a-InGaZnO<sub>4</sub> cooled at a rate of 270 × 10¹² K/s, O atom (neighbours Ga at 1.87 Å (which has 4 O), Ga at 1.88 Å (4 O), In at 2.13 Å (4 O)), defect-free, quenched sample 1, 1 eV broadening, energy scale calibrated to ZnO's measured peak by LAK with a full core hole on r2SCAN geometries (remark: such values missed their lab check; a learned potential made the glass) → X-ray absorption onset E<sub>onset</sub> at the O K edge (0.25 Mb criterion) 532.50 eV, E<sub>centroid</sub> (O K-edge XAS, 528–548 eV) 538.22 eV, X-ray energy at which the O K-edge absorption has its only peak 535.3 eV